Simulation summary

Li2O in Fm-3m by derived from diffusion Monte Carlo on cohesion (with LDA's fixed nodes) and from the RPA on formation and cohesion (on r2SCAN's orbitals) => amount by which the random phase approximation underestimates the cohesive energy 0.21 eV/atom
Ag4TeO5(1 1 0) slab in I4/m by DFT-r2SCAN => γ_surf 0.7 J/m2
Al2SnSi2 in P-3m1 by DFT-r2SCAN => calculated band-gap energy 0.0 eV
Mn3CaGe in Cm by DFT-r2SCAN => density 4.70 g cm⁻³, E_hull (compound itself excluded from the hull) 211 meV/atom, cohesive energy E_c 3.29 eV/atom, density of states at the Fermi energy 0.32 per eV per atom